Within r2SCAN with HSE06 band edges + a polaron self-interaction correction, a Be-for-Zr substitution (Be_{Zr}) in ordered Hf0.5Zr0.5O2 [P2_1] (alloy with an ordered atomic arrangement) (remark: a charge may not be stable; the host's gap may be too narrow; the carriers probably lie mostly on the host's atoms) is found to have an E(0/-1) - E_VBM of 1.17 eV, an E_CBM - E(0/-1) of 4.53 eV, an E(-1/-2) - E_VBM of 1.19 eV and an E_CBM - E(-1/-2) of 4.52 eV.
C on As's site in luzonite Ga3AlAs4 [P-43m] (an ordered alloy) was studied in HSE06 + a hydrogenic model with r2SCAN's band mass (remark: not checked against measurements), where its E(0/-1) - E_VBM equals 0.04 eV and its E_CBM - E(0/-1) equals 1.63 eV.
Within DD-RSH-CAM, Bi at the Al position in scandium aluminum nitride (ScAl7N8) [Cm] (ordered alloy, Wyckoff position 2a, coordinated by 4 N at an average distance of 1.91 Å) (remark: spin-orbit coupling matters here, and is left out; a charge may not be stable) is found to have an E(0/-1) - E_VBM of 4.80 eV, an E_CBM - E(0/-1) of 1.21 eV, an E(-1/-2) - E_VBM of 4.98 eV, an E_CBM - E(-1/-2) of 1.03 eV, an E(-2/-4) - E_VBM of 5.96 eV and an E_CBM - E(-2/-4) of 0.05 eV.
Within r2SCAN with HSE06 band edges + a hydrogenic model with r2SCAN's band mass, Br at the As position in gallium aluminum arsenide (Ga7AlAs8) [F-43m] (ordered alloy, 16e site, 4 Ga neighbours at a mean 2.46 Å) (remark: spin-orbit coupling matters here, and is left out) is found to have an E(+2/+1) - E_VBM of 1.46 eV, an E_CBM - E(+2/+1) of 0.03 eV, an E(+1/0) - E_VBM of 1.48 eV and an E_CBM - E(+1/0) of 0.01 eV.
A Se-for-F substitution (Se_{F}) in sellaite (MgF2) was studied in r2SCAN with HSE06 band edges (remark: an unsure finite-size correction; the carriers may be the host's own; a charge may not be stable; the host's gap may be too narrow; this method missed its lab check), where its E(+4/+3) - E_VBM equals 0.84 eV and its E_CBM - E(+4/+3) equals 8.63 eV.
A Pb-for-Ta substitution (Pb_{Ta}) in orthorhombic Ta3N5 (Wyckoff position 8f, coordinated by 6 N at 2.09 Å on average) was studied in DFT-HSE06 (remark: spin-orbit coupling matters here, and is left out; a charge may not be stable; not checked against measurements), where its E(-1/-3) - E_VBM equals 2.21 eV and its E_CBM - E(-1/-3) equals 0.07 eV.
Within r2SCAN+rVV10 on r2SCAN geometries, an extra Y atom in hydrogenated amorphous silicon carbide (SiC:H) with 42% H (mean over cells' lowest sites) (remark: not checked against measurements; the glass is a bond-switching model; charge or spin leaves the guest in some cells) is found to have an E(+1/0) - E_VBM of 1.75 eV.
Within DFT-r2SCAN, the complex formed by a C-for-Si substitution and an O vacancy (C_{Si}–V_{O}) in quartz (SiO2) [P3_221] (μ_tot(q = 0) = 0 μB, μ_tot(q = -1) = 1 μB, q = 0 in a metastable atomic configuration) (remark: it has rearranged away from the named sites; this method missed its lab check) is found to have an E(0/-1) - E_VBM of 4.28 eV and an E_CBM - E(0/-1) of 2.33 eV.
A C-for-S substitution (C_{S}) in zinc-blende ZnS [F-43m] was studied in DD-RSH-CAM, where its E(+4/+3) - E_VBM equals 0.36 eV, its E_CBM - E(+4/+3) equals 3.74 eV, its E(+3/+2) - E_VBM equals 0.72 eV, its E_CBM - E(+3/+2) equals 3.37 eV, its E(-1/-2) - E_VBM equals 2.54 eV and its E_CBM - E(-1/-2) equals 1.56 eV.
Within DFT-r2SCAN, the complex formed by a Zn-for-Ga substitution and an O vacancy (Zn_{Ga}–V_{O}) in beta-Ga2O3 (lowest-energy configuration for each charge state) (remark: its two charges lie on unlike sites or axes; not checked against measurements) is found to have an E(+1/-1) - E_VBM of 2.23 eV, a dε(+1/-1)/dP, referenced to the VBM of -13 meV/GPa and a pressure dependence of the (+1/-1) level depth below E_C, d(E_C − E_T)/dP of 58 meV/GPa.
Ga on Si's site next to In on Si's site in diamond cubic Si [Fd-3m] (net spin 1 μB at charge -1 and 0 μB at charge -2) was studied in DFT-r2SCAN (remark: the pair isn't bound at some charges; one charge would lose its carrier to a band; this method missed its lab check), where its E(-1/-2) - E_VBM equals 0.87 eV and its E_CBM - E(-1/-2) equals -0.10 eV.
A La-for-Hf substitution (La_{Hf}) in hafnon (HfSiO4) (overall spin moment 2 μB when the defect charge is +1, 1 μB when it is 0) was studied in DFT-r2SCAN (remark: less sure for a partly filled level; one charge would lose its carrier to a band; depends on the cell's size; this method missed its lab check), where its E(+1/0) - E_VBM equals -0.11 eV and its E_CBM - E(+1/0) equals 6.11 eV.